Calculated properties

* 1T-TiSe2 [P-3m1], neutral Se vacancy, 27-atom cell, Ti-rich: PBE+D3(BJ) E_f 0.72 eV
* K3Na3B2S6 [#2], neutral missing S atom (VS) (site 2 of 3), supercell size: 28 atoms, reference: pure elements: DFT-PBEsol E_f 3.82 eV
* TiMoS4 [#187], neutral missing S atom (VS) (next to 3 Mo), supercell size: 24 atoms, reference: pure elements: optB88-vdW E_f 3.79 eV
* ordered Mg0.5Zn0.5Se [#156], neutral missing Mg atom (VMg) (site 2 of 3), supercell size: 36 atoms, reference: pure elements: DFT-PBE E_f 4.84 eV
* In3Ga2P3As2 [#8], neutral missing As atom (VAs) (next to 1 Ga and 3 In), supercell size: 30 atoms, reference: pure elements: AM05 (remark: doubtful: it includes the strain energy of another functional's geometry) E_f 2.04 eV
* NaCrN2 [#122], neutral missing Na atom (VNa), supercell size: 32 atoms, reference: pure elements: WC (remark: doubtful: it includes the strain energy of another functional's geometry) E_f 1.67 eV
* metallic silver [#225], neutral C interstitial defect (C_i), supercell size: 27 atoms, reference: pure elements: DFT-r2SCAN (remark: doubtful) E_f 4.17 eV
* In2GaAlN4 [#156], neutral Ga on the In site (GaIn) (site 2 of 2), supercell size: 32 atoms, reference: pure elements: revPBE (remark: doubtful: it includes the strain energy of another functional's geometry) E_f -1.79 eV
* SnGePAs [#8], neutral missing Ge atom (VGe), supercell size: 36 atoms, reference: pure elements: MACE-MPA-0 (machine-learned potential) E_f 0.96 eV
* In2Ga3AlAs6 [#1], neutral As on the In site (AsIn) (site 2 of 2), supercell size: 24 atoms, reference: pure elements: MACE-MPA-0 (machine-learned potential) E_f 1.29 eV
* Sn3Se2Te [#71], neutral missing Sn atom (VSn) (site 2 of 2), supercell size: 30 atoms, reference: pure elements: PET-OMAD-S (machine-learned potential) E_f 0.59 eV
* PtBiTe [#198], neutral Te on the Pt site (TePt), supercell size: 24 atoms, reference: pure elements: PET-OMAD-S (machine-learned potential) E_f 2.19 eV
* ordered Mg0.5Zn0.5O [#156], neutral missing Mg atom (VMg) (site 1 of 3), supercell size: 36 atoms, reference: pure elements: PW91 (remark: doubtful: it includes the strain energy of another functional's geometry) E_f 8.81 eV
* Al4P3Sb [Amm2], neutral Sb-on-Al antisite (next to 2 P and 2 Sb), 32-atom cell, from the pure elements: DFT-PBE (remark: doubtful) E_f 2.60 eV
* TiTaNbC3 [#44], neutral Nb on the Ti site (NbTi), supercell size: 30 atoms, reference: pure elements: DFT-PBE (remark: doubtful: it includes the strain energy of another functional's geometry) E_f 1.01 eV
* ordered Sn0.125Si0.875C [#6], neutral missing Si atom (VSi) (site 1 of 7), supercell size: 32 atoms, reference: pure elements: DFT-PBE E_f 6.93 eV
* ordered W0.25Mo0.75Se2 [#25], neutral missing Se atom (VSe) (site 1 of 4), supercell size: 24 atoms, reference: pure elements: PBE+D3(BJ) E_f 3.17 eV
* Na2ClBr [R-3m], neutral Na interstitial, 28-atom cell, from the pure elements: DFT-PBEsol (remark: doubtful: it includes the strain energy of another functional's geometry) E_f 1.96 eV
* LiInO2 [P4/nmm], neutral In-on-Li antisite, under +1.5% of biaxial strain in the (001) plane (on the ordered crystal's own axes), 32-atom cell, from the pure elements: MACE-MPA-0+D3(BJ) (machine-learned potential) E_f 2.26 eV
* ordered Hf0.5Ti0.5O2 [#18], neutral missing O atom (VO) (next to 1 Hf and 2 Ti), supercell size: 24 atoms, reference: pure elements: DFT-PBEsol E_f 6.06 eV
* LuNi2Si2 [#139], neutral Lu on the Ni site (LuNi), (001) biaxial strain ε = -1%, 25-atom cell, relative to the pure elements: DFT-r2SCAN (remark: doubtful: it includes the strain energy of another functional's geometry) E_f 3.10 eV
* TaNb3N4 [Pmm2], neutral N vacancy (next to 5 Nb and 1 Ta), 32-atom cell, from the pure elements: DFT (LDA) (remark: doubtful: it includes the strain energy of another functional's geometry) E_f 4.04 eV
* Si2CGe [#186], neutral missing Si atom (VSi) (3-fold site), supercell size: 32 atoms, reference: pure elements: PET-MAD-S 1.6 (machine-learned potential) E_f 0.18 eV
* ordered HgSe0.5Te0.5 [#160], neutral missing Se atom (VSe), supercell size: 28 atoms, reference: pure elements: PBEsol+D3(BJ) (remark: doubtful: it includes the strain energy of another functional's geometry) E_f 1.73 eV